Calculations on an In atom (with a share of the trapped electrons; neighbours O at 2.15, 2.17, 2.18 and 2.52 Å; nearest metal In at 2.77 Å; 2.07 Å from the defect) at an O vacancy holding one H (charge -1; as H on metal; the missing O was bonded to 2 In and 1 Ga; nearest metals In at 1.4 Å, In at 2.1 Å, Ga at 2.7 Å, Ga at 3.2 Å and Zn at 3.2 Å) in reduced-density amorphous InGaZnO₄ (ρ = 5.53 g cm⁻³) with HSE06 ΔSCF on r²SCAN geometries (remark: not checked against measurements; a learned potential made the glass; it may ionize in a larger cell; metals trap two of the electrons, and in HSE06 such forms are almost never as stable as charge +1; without the cell's charged background, about 0.2 eV higher per unit of positive charge) yield a core-level In 3d binding-energy shift (relative to its element's mean in the defect-free film) of -0.58 eV.
With RPBE//rev-vdW-DF2, we obtain for the reaction SiH2I2* → SiHI2* + H* on Si-terminated tetragonal MoSi2(112) precovered with 12.1 O per nm² (1.24 nm² cell) (remark: not checked against measurements; the surface itself rearranges; the layer has a lower arrangement that the search missed; may include a further rebuilding of the surface) a reaction energy (each species adsorbed separately) of -0.08 eV.
Calculations on a pair made of carbon on the oxygen site and indium on the hafnium site in baddeleyite-type hafnium(IV) oxide (charge +3, at a 3-fold site of O, C1 symmetry, local vibrational mode: the 2nd highest of 3) with r2SCAN meta-GGA (remark: the structure may be metastable in r2SCAN) yield a share of the mode's kinetic energy (on the defect's C) of 0.67, a share of the mode's kinetic energy (on an O 1.42 Å from the defect's C) of 0.11, a share of the mode's kinetic energy (on an O 1.40 Å from the defect's C) of 0.11 and a share of the mode's kinetic energy (on an O 1.45 Å from the defect's C) of 0.02.
With transition-state theory on optB88-vdW//r²SCAN+rVV10, we obtain for the reaction Ru(tmm)(CO)3 → Ru(tmm)(CO)2* + CO (Ru(tmm)(CO)3 = tricarbonyl(trimethylenemethane)ruthenium) at a full inhibitor layer of butanoic acid (bound by nPrCOOH + NH2* → C4H7O2* + NH3; 4.3 per nm²) on non-crystalline Si₃N₄ with 4.3 surface NH₂ and 4.3 surface NH per square nanometer (at a gas pressure of 10 Pa, in a 1.16 nm² simulation cell) (remark: not checked against measurements; from a constrained structure, not a true saddle; its edge-sharing tetrahedra may be unusually reactive; one patch of a glass that a learned potential made; the final products' energy is unknown; the slab has a lower form; with estimated vibrations) a log10 of the net rate per site in s⁻¹, ignoring competing reactions (150 °C) of -34.2, a log10 of the net rate per site in s⁻¹, ignoring competing reactions (250 °C) of -27.7 and a log10 of the net rate per site in s⁻¹, ignoring competing reactions (350 °C) of -23.3.
With ωB97X-D3(BJ), we obtain for gaseous Ir(EtCp)(cod)⁺ (doublet, cation of: (1,5-cyclooctadiene)(ethylcyclopentadienyl)iridium) a Hirshfeld charge on the Ir atom of 0.28 e, a Hirshfeld charge on the ethylcyclopentadienyl ligand of 0.38 e, a Hirshfeld charge on the 1,5-cyclooctadiene ligand of 0.34 e, a Hirshfeld spin population on the Ir atom of 0.48, a Hirshfeld spin population on the ethylcyclopentadienyl ligand of 0.28 and a Hirshfeld spin population on the 1,5-cyclooctadiene ligand of 0.24.
Calculations on a pair made of selenium at a substitutional site and selenium at a substitutional site in elemental silicon (M_tot = 1 μ_B at q = +1, M_tot = 0 μ_B at q = 0) with DD-r²SCAN (remark: such barriers missed their lab check, and real ones can be far lower) yield a Marcus capture barrier (electron capture at charge +1) of 0.52 eV.
Calculations on the gas-phase oxidative addition Ir(MeCp) + H2O → IrH(MeCp)(OH) with ωB97X-D3(BJ) yield a reaction entropy at 298 K and 1 bar of -169.6 J/(mol K) and a zero-point contribution to the reaction enthalpy of 8.6 kJ/mol.
With transition-state theory on ωB97M(2)//PBE0-D3(BJ), we obtain for the gas-phase reaction ZrCl3(O2CH) → ZrHCl3 + CO2 (remark: not checked against measurements; the saddle lies below the separated products) a log10 of the high-pressure rate constant in s⁻¹ (200 °C) of -6.3, a log10 of the high-pressure rate constant in s⁻¹ (300 °C) of -2.9 and a log10 of the high-pressure rate constant in s⁻¹ (400 °C) of -0.5.